Computed values

Compound & Symmetry & Case & Method & Remark & Result & lab value \\
\hline
TeS3 & Im-3m & point defect Se_Te, 1 in every 8 substituted & PBE & - & unit cell dimension a 5.490 Å; mean dopant–neighbour distance over the 6 closest atoms 2.642 Å; volumetric strain based on volume per atom -1.056 % & - \\
Ga4Te2SeS & Cm & sheet, 3 layers & HSE06@PBE & doubtful & electron affinity 4.00 eV & - \\
SnSi2Ge3 & I-4m2 & - & PBE & - & theoretical E_gap 0.31 eV & - \\
VNbCN & P3m1 & - & PBE & - & near-Fermi-level density of states (DOS, window half-width ≈ 0.2 eV) 0.673 states/eV per atom; Fermi-surface average of v_F 2.720 10⁵ m/s & - \\
cubic Cs3AlF6 & - & (110) face, film 13.0 angstroms in thickness & PBE0@PBE & - & electron affinity 0.92 eV & - \\
MgCd3ZnTe5 & Cm & Cl substituting for Te (next to 1 Cd and 3 Mg), 1 in 15 & PBEsol & - & substitution energy E_sub 0.11 eV & - \\
hexagonal Y2O3 & P-3m1 & (0001) face, film 17.7 angstroms in thickness & HSE06@PBE & - & theoretical E_gap 5.80 eV & bulk Y2O3 (Ia-3): band gap = 5.7 eV \\
SnGeCSi5 & Amm2 & - & PBEsol & doubtful: the cell and its end members may not have kept one structure & mixing enthalpy with respect to Amm2 SnGe2Si5 and Amm2 SnC2Si5 143.5 meV atom⁻¹ & - \\
ordered HfS1.5Se0.5 & Cm & - & r2SCAN+rVV10 & - & hole effective mass (harmonic mean over directions) 0.407 mₑ & - \\
quartz (SiO2) & P3_221 & (0001) face, film 7.4 angstroms in thickness & PBE & - & avg. NN distance r_NN 1.592 Å; film thickness t from the outermost nuclear positions 6.662 Å; shortest interatomic distance 1.526 Å & - \\
Be4Se3S & P-43m & - & HSE06@PBE & - & theoretical E_gap 3.45 eV & - \\
HfZrTi2Se8 & Pmm2 & Al substituting for Ti (site 1 of 2), 1 in 4 & PBEsol & - & unit cell dimension a 3.605 Å; lattice constant b 5.190 Å; c-axis length 15.77 Å; mean dopant–neighbour distance over the 6 closest atoms 2.561 Å; volumetric strain based on volume per atom -0.801 % & - \\
chromite (FeCr2O4) & - & point defect Li_i (q = 0), relative to the pure elements, supercell of 28 atoms & PBEsol & - & formation energy E_f -0.18 eV & - \\
HfSSe & C2/m & isolated sheet, 2 monolayers & LDA & - & electron affinity 5.49 eV & - \\
α-Cr & - & point defect v_Cr (q = 0), relative to the pure elements, supercell of 32 atoms & ADP (force field) & - & formation energy E_f 1.83 eV & Cr (bcc, Im-3m): vacancy formation energy = 2 eV \\
ZnGeN2 & R3m & (11-20) face, film 9.5 angstroms in thickness & LDA & - & theoretical minimum direct band gap 0.314 eV & bulk ZnGeN2 (Pna21): band gap = 3.2 eV \\
In2Ga2Se3S & Fmm2 & - & MACE-MPA-0 (machine-learned potential) & - & volume 26.9 Å^3/atom & - \\
ordered Ge0.2Si0.8 & C2/m & (100) face, H-passivated thin film, t = 16.9 Å & HSE06@PBE & - & electron affinity 3.50 eV & - \\
HfZrTi2O8 & Pm & point defect Zr_Ti (q = 0) (site 1 of 2), 24-atom supercell & PBE0 & - & theoretical largest spacing between adjacent energy levels near the Fermi level 5.636 eV; theoretical electronic gap between occupied and empty levels 5.636 eV & - \\
In2O3 & - & thin film exposing the (0001) face, thickness ≈ 10 Å, Y substituted for the outermost In & PBE0@PBE & - & electron affinity 1.37 eV & - \\
ilmenite-type MnNiO3 & R-3 & - & PBE & not the ground state; doubtful & magnetic moment per atom 1.00 μB/atom & saturation moment per atom = 0.14 μB (ilmenite, approximate, per formula unit) \\
wurtzite AlP & P63mc & (10-10) surface, 13.4 Å film & PBEsol & - & theoretical minimum direct band gap 1.820 eV & bulk AlP (zincblende, F-43m): smallest direct gap = 3.63 eV (4 K, optical) \\
HfSnS4 & Imma & - & LAK & doubtful: it includes the strain energy of another functional's geometry & enthalpy of formation -1.13 eV/atom & - \\
TiN & - & (001) face, film 6.4 angstroms in thickness & LDA (VWN) & doubtful: it includes the strain energy of another functional's geometry & surface energy per unit area 1.76 J/m2 & - \\